According to hybrid DFT (HSE06), Ti4FeZn (space group P4/mmm, No. 123) (remark: doubtful: it includes the strain energy of another functional's geometry) has an energy of formation of -0.06 eV/atom. At the PET-OMat-S (machine-learned potential) level, Co7Ag3 (space group Amm2, No. 38) shows an energy of formation of 0.29 eV/atom.